Compound	Space group	Functional	Bulk modulus [GPa]
IrAsTe	#31	r2SCAN	145
vacancy-ordered double perovskite Rb2SeBr6	-	PET-MAD-S 1.6 (machine-learned potential)	13
La2SbTe	#67	PBEsol	60
MnAl6Ga2	#189	MACE-MPA-0 (machine-learned potential)	78
La3Pd4Ag4	#71	r2SCAN	88
KLaTi2O6	#225	MACE-MPA-0 (machine-learned potential)	182
Ca2Pd3AgGa4	#115	PET-OMAD-S (machine-learned potential)	86
Mg3SnPb2As3Sb3	Cm	PET-MAD-S 1.6 (machine-learned potential)	37